First-principles data

r2SCAN gives La5MgGa4 in P4/mmm a B$_0$ of 49 GPa.